{"compound": "WPt", "space_group": "P-1", "method": "PET-OMat-S (machine-learned potential)", "arithmetic mean of the Voigt and Reuss shear moduli [GPa]": 99.12, "Young's modulus E in the Hill approximation [GPa]": 265.2, "Poisson's ratio (Hill)": 0.338, "polycrystalline P-wave velocity [km/s]": 4.492, "vt (polycrystal) [km/s]": 2.223, "Debye temperature from elastic wave velocities [K]": 296.8}
{"compound": "boron sulfide", "space_group": "Cmc21", "system": "+0.5% [100] uniaxial strain", "method": "DFT-r2SCAN", "remark": "without LO-TO splitting", "ω_max(Γ) [cm^-1]": 716}
{"compound": "pyroxene-type BiGaO3", "system": "+2.4% [001] uniaxial strain", "method": "HSE06+BSE", "RI at 589 nm (incl. excitons)": 2.330}
{"compound": "Rb2AgTeH", "space_group": "P4/mmm", "method": "DFT-r2SCAN", "N(E) within ~0.4 eV of EF [states/eV per atom]": 0.210}
{"compound": "LaPtBN", "space_group": "P4/nmm", "method": "r²SCAN+rVV10", "volume [Å³ per atom]": 14.3}
{"compound": "InAl3Sb3As", "space_group": "R3m", "method": "DFT-PBEsol", "softest optical mode frequency at q = 0 (negative if unstable) [cm^-1]": 31.76}
{"compound": "Zr2CSb", "space_group": "P63/mmc", "method": "MACE-MPA-0 (machine-learned potential)", "remark": "without LO-TO splitting", "ω_max(Γ) [cm^-1]": 447}
{"compound": "Li3Tl", "space_group": "Fm-3m", "system": "at 3 GPa", "method": "PET-OMAD-S (machine-learned potential)", "remark": "without LO-TO splitting", "ω_max(Γ) [cm^-1]": 383}